DFT results

Na3GaP2O8 (space group C2/m) was studied in r²SCAN+D3(BJ)-ATM (remark: doubtful: it includes the strain energy of another functional's geometry), where its formation energy equals -2.4 eV per atom.
Within rMS-RPBEl, LiCa2BiO (space group P4/mmm) is found to have a formation energy of -1.5 eV per atom.
Nb2AgCl12 (space group P-1) was studied in DFT-LDA, where its formation energy equals -1.4 eV per atom.
Within r²SCAN+rVV10, Co2AlSi2 (space group P-3m1) is found to have a formation energy of -0.5 eV per atom.
LaRh2Cu4 (space group I4/mmm) was studied in HSE06 hybrid DFT, where its formation energy equals -0.2 eV per atom.
Within GGA-PBEsol, Ti2ZrVGe2 (space group P-4m2) is found to have a formation energy of -0.5 eV per atom.
SrZn3In (space group I4mm) was studied in SevenNet-l3i5 (machine-learned potential), where its formation energy equals -0.3 eV per atom.
Within MACE-MPA-0 (machine-learned potential), In2Ga2BAs5 (space group I-4m2) is found to have a formation energy of -0.1 eV per atom.
MgScZr2 (space group P4mm) was studied in AM05, where its formation energy equals 0.0 eV per atom.
AgBiSBr2 (space group Cmcm) was studied in GGA-PBEsol, where its formation energy equals -0.6 eV per atom.
Within SOGGA11, SrOsRuO6 (space group P312) is found to have a formation energy of -1.2 eV per atom.
Cu5Sb (space group C2/m) was studied in WC (remark: doubtful: it includes the strain energy of another functional's geometry), where its formation energy equals 0.1 eV per atom.
LaRu2Ga2 (space group I4/mmm) was studied in r²SCAN+SOC, where its formation energy equals -0.5 eV per atom.
Si2Se3 (space group R-3m) was studied in vdW-DF-cx (remark: doubtful: it includes the strain energy of another functional's geometry), where its formation energy equals -0.2 eV per atom.
Within r2SCAN meta-GGA, YCu2Sn (space group Fm-3m) is found to have a formation energy of -0.4 eV per atom.
Within BEEF-vdW, ordered CuIn0.5Al0.5Te2 (space group I-4) is found to have a formation energy of -0.3 eV per atom.
Bi3InSe3Te3 (space group R3m) was studied in r²SCAN+rVV10, where its formation energy equals -0.4 eV per atom.
Within PET-OMAD-S (machine-learned potential), ordered ZnS0.8Se0.2 (space group I-4) is found to have a formation energy of -0.8 eV per atom.
Within PBEsol+SOC, TaW2VP4 (space group P-6m2) (remark: doubtful: it includes the strain energy of another functional's geometry) is found to have a formation energy of -0.7 eV per atom.
Cs2AgBr (space group R3m) was studied in HSE06 hybrid DFT, where its formation energy equals -0.9 eV per atom.
HfCo2ZnGe2 (space group P-3m1) was studied in r2SCAN meta-GGA, where its formation energy equals -0.2 eV per atom.
Within PET-OMat-S (machine-learned potential), Mg2NBr (space group R3m) is found to have a formation energy of -1.0 eV per atom.
Ba2H2BrI (space group P4mm) was studied in r²SCAN+D3(BJ), where its formation energy equals -1.7 eV per atom.
Within HSE06 hybrid DFT, AgLaCuGa2 (space group I-4m2) (remark: doubtful: it includes the strain energy of another functional's geometry) is found to have a formation energy of -0.5 eV per atom.
YLuNb2O8 (space group I-4) was studied in r2SCAN meta-GGA, where its formation energy equals -3.5 eV per atom.
Within vdW-DF3-opt2, SrNb2Au2 (space group I4/mmm) is found to have a formation energy of -0.1 eV per atom.
Within PET-MAD-S 1.6 (machine-learned potential), LaSn2 (space group P-3m1) (remark: doubtful: it relaxed to a cell whose proportions differ from the given one's by over 8%) is found to have a formation energy of -0.6 eV per atom.
Ba2SnMnO6 (space group Fm-3m) was studied in r2SCAN meta-GGA (remark: not the ground state), where its formation energy equals -2.5 eV per atom.
Within SevenNet-0+D3(BJ) (machine-learned potential), Cs2NaLuF6 (space group Fm-3m) is found to have a formation energy of -3.4 eV per atom.
Si5GeSn4 (space group I-4m2) was studied in DFT-LDA, where its formation energy equals 0.1 eV per atom.
Within r2SCAN meta-GGA, VHg2 (space group I4/mmm) (remark: doubtful: it relaxed to a cell whose proportions differ from the given one's by over 8%) is found to have a formation energy of 0.2 eV per atom.
Within GGA-PBEsol, K2Li4BiAs (space group Pmm2) is found to have a formation energy of -0.5 eV per atom.